Calculated properties

| compound | space group | theory | remark | calculated band gap E<sub>g</sub> [eV] | experiment |
|---|---|---|---|---|---|
| In4Sn3O12 | P-1 | DFT-HSE06 | - | 2.8 | In4Sn3O12 (R-3): optical gap = 3.5 eV (rough estimate from transmission spectrum, degenerate n-type sputtered film, optical transmission) |
| CoH<sub>6</sub>Li<sub>4</sub> | P4/mnc | DFT-HSE06 | - | 0.0 | - |
| potassium calcium bromide (KCaBr<sub>3</sub>) | Pnma | DFT-HSE06 | - | 6.0 | - |
| Ca3Y2TaN6 | C2/m | DFT-HSE06 | - | 0.0 | - |
| MnV(PO4)2F2 | P-1 | DFT-HSE06 | - | 2.5 | - |
| C<sub>5</sub>H<sub>18</sub>Cl<sub>3</sub>N<sub>5</sub>O<sub>3</sub>RuS | P2<sub>1</sub> | DFT-HSE06 | - | 3.4 | - |
| MgSc<sub>2</sub>Sn<sub>2</sub> | Cmc2<sub>1</sub> | DFT-HSE06 | - | 0.0 | - |
| NdPt2Ge2 | I4/mmm | DFT-r2SCAN | 4f levels left out | 0.0 | - |